Ba6Al12O23(O2) [C2] by r2SCAN meta-GGA -> density 4.04 g/cm³, energy above competing phases 25 meV/atom, cohesive energy 6.16 eV/atom
rhombohedral KIr$_{2}$O$_{4}$ [R-3m] by r2SCAN meta-GGA -> density 7.73 g/cm³, energy above competing phases 61 meV/atom, cohesive energy 4.80 eV/atom, states at Fermi level 0.47 per eV per atom
cubic CuF$_{3}$ [Fd-3m] by r2SCAN meta-GGA -> density 3.25 g/cm³, energy above competing phases 26 meV/atom, cohesive energy 3.27 eV/atom
CdZnTe2 [P-4m2] by r²SCAN+rVV10 -> density 5.76 g/cm³, energy above competing phases 12 meV/atom, cohesive energy 2.52 eV/atom
trigonal BeSi$_{2}$C$_{2}$ [P3m1] by r2SCAN meta-GGA -> density 2.84 g/cm³, energy above competing phases 301 meV/atom, cohesive energy 5.63 eV/atom
trigonal Ni$_{3}$SiTe$_{5}$ [P31m] by DFT-LDA -> density 7.55 g/cm³, energy above competing phases 123 meV/atom, states at Fermi level 0.53 per eV per atom
Ta2MoTe2 [I4/mmm] by r²SCAN+rVV10 -> density 10.79 g/cm³, energy above competing phases 108 meV/atom, cohesive energy 5.77 eV/atom, states at Fermi level 0.27 per eV per atom
triclinic Gd$_{8}$Cr$_{7}$O$_{24}$ [P-1] by r2SCAN meta-GGA -> density 7.51 g/cm³, energy above competing phases 32 meV/atom, cohesive energy 6.28 eV/atom
Sr11InSb9 [Iba2] by r²SCAN+rVV10 -> density 5.04 g/cm³, energy above competing phases -29 meV/atom, cohesive energy 3.57 eV/atom [experimental value: density = 5.086 g/cm³ (orthorhombic, 120 K, X-ray density)]
half-Heusler ErPdSb by r2SCAN meta-GGA -> density 9.48 g/cm³, energy above competing phases -164 meV/atom
rhombohedral Cd$_{3}$Sb$_{2}$Br$_{6}$ [R-3m] by vdW-DF3-opt2 -> density 5.33 g/cm³, energy above competing phases 23 meV/atom
LiRhCdSn [P63mc] by r²SCAN+rVV10 -> density 8.08 g/cm³, energy above competing phases 124 meV/atom, cohesive energy 3.36 eV/atom, states at Fermi level 0.38 per eV per atom
monoclinic CuSi$_{2}$N$_{3}$ [Cc] by r2SCAN meta-GGA -> density 4.62 g/cm³, energy above competing phases 175 meV/atom, cohesive energy 5.42 eV/atom
orthorhombic HfTiN [Cmmm] by r2SCAN meta-GGA -> density 9.64 g/cm³, energy above competing phases 19 meV/atom, cohesive energy 6.67 eV/atom, states at Fermi level 0.42 per eV per atom
trigonal TiNbInB$_{3}$ [P-3m1] by r2SCAN meta-GGA -> density 6.75 g/cm³, energy above competing phases 69 meV/atom, cohesive energy 6.12 eV/atom, states at Fermi level 0.33 per eV per atom
orthorhombic La$_{2}$Ce$_{2}$TiN$_{5}$ [Immm] by GGA-PBEsol -> density 7.20 g/cm³, energy above competing phases 108 meV/atom, states at Fermi level 0.60 per eV per atom
rhombohedral Zr$_{10}$Te$_{11}$ [R3m] by r2SCAN meta-GGA -> density 7.23 g/cm³, energy above competing phases 32 meV/atom, cohesive energy 4.92 eV/atom, states at Fermi level 0.35 per eV per atom
hexagonal Hf$_{4}$Zr$_{2}$Sn$_{3}$N$_{4}$ [P-6m2], without spin polarization by r2SCAN meta-GGA -> density 10.48 g/cm³, cohesive energy 6.30 eV/atom, states at Fermi level 0.237 per eV per atom
orthorhombic CaNiSi$_{2}$ [Cmcm] by GGA-PBEsol -> density 3.93 g/cm³, states at Fermi level 0.41 per eV per atom
rhombohedral CaPb(BO$_{3}$)$_{2}$ [R-3] by r2SCAN meta-GGA -> density 5.20 g/cm³, energy above competing phases -11 meV/atom, cohesive energy 5.79 eV/atom
hexagonal ordered Co$_{3}$Ge$_{0.5}$Si$_{0.5}$ [P-6m2] by r2SCAN meta-GGA -> density 8.64 g/cm³, energy above competing phases 113 meV/atom, cohesive energy 4.65 eV/atom, states at Fermi level 0.67 per eV per atom
hexagonal ReB [P-6m2] by r2SCAN meta-GGA -> density 15.47 g/cm³, cohesive energy 7.18 eV/atom, states at Fermi level 0.263 per eV per atom
A15 Ta$_{3}$Sb by r2SCAN meta-GGA -> density 15.08 g/cm³, energy above competing phases -7 meV/atom, cohesive energy 6.77 eV/atom, states at Fermi level 0.30 per eV per atom
hexagonal Rb$_{3}$Ta$_{5}$O$_{14}$ [P-62m] by r2SCAN meta-GGA -> density 7.05 g/cm³, cohesive energy 6.63 eV/atom
tetragonal Ag$_{2}$ZnSiTe$_{4}$ [I-4] by r2SCAN meta-GGA -> density 5.69 g/cm³, energy above competing phases -7 meV/atom, cohesive energy 2.85 eV/atom
NiAs-type PtSb [P6$_{3}$/mmc] by r2SCAN meta-GGA -> density 12.59 g/cm³, energy above competing phases 12 meV/atom, cohesive energy 4.54 eV/atom, states at Fermi level 0.45 per eV per atom
trigonal HgScIO$_{6}$ [P-31c] by r²SCAN+D4 -> density 6.62 g/cm³, energy above competing phases -10 meV/atom
tetragonal LaRuSiH [P4/nmm] by r2SCAN meta-GGA -> density 6.55 g/cm³, cohesive energy 5.17 eV/atom, states at Fermi level 0.286 per eV per atom
monoclinic Cd$_{4}$SiTe$_{6}$ [Cc] by r²SCAN+rVV10 -> density 5.81 g/cm³, energy above competing phases 9 meV/atom, cohesive energy 2.68 eV/atom
Li6MgO4 [Cmcm] by r2SCAN meta-GGA -> density 2.17 g/cm³, energy above competing phases 74 meV/atom, cohesive energy 4.14 eV/atom
trigonal Cd$_{2}$Zn [P-3m1] by r²SCAN+rVV10 -> density 8.41 g/cm³, cohesive energy 1.36 eV/atom, states at Fermi level 0.303 per eV per atom
triclinic Ba$_{3}$V$_{6}$O$_{17}$(O$_{2}$) [P1] by r2SCAN meta-GGA -> density 3.96 g/cm³, energy above competing phases 34 meV/atom, cohesive energy 5.86 eV/atom